1. Si-O bond breaking by F⁻ in the water-solvated Si(CH3)(OH)2-OH cluster model of a low-dielectric-constant organosilicate, with 3 extra explicit water molecules and 1 M etchant, via an associative route: ωB97M-V/SMD//B3LYP-D4 (remark: this method missed its lab check) gas-phase electronic term ΔE‡_gas of the Gibbs energy of activation at 25 °C -70.9 kJ mol⁻¹, continuum solvation component of the Gibbs free energy barrier at 25 °C 80.6 kJ mol⁻¹, zero-point correction to the Gibbs free energy barrier at 25 °C 13.2 kJ mol⁻¹, thermal enthalpy contribution to the Gibbs free energy of activation at 25 °C -6.3 kJ mol⁻¹, contribution of the entropy of activation to ΔG‡ at 25 °C (−TΔS‡) 67.3 kJ mol⁻¹